First-principles data

Task: estimate the HSE06 result for Au on the Ag site in HfPd6Ag (P4/mmm) (1 out of 4).
Answer: density of states within about 0.4 eV of the Fermi level 0.510 states/eV per atom

Task: estimate the PET-OMat-S (machine-learned potential) result for a neutral La vacancy (next to 3 S and 3 Se) in La3Se2S (P-3m1) (24-atom supercell, referenced to the pure elements).
Answer: formation energy 2.08 eV